Formula	Space group	System	Theory	Electron affinity χ [eV]
CaP4	P21/c	(100) surface, ending in half a plane of Ca over P, from the bulk band edges	HSE06 hybrid DFT	2.49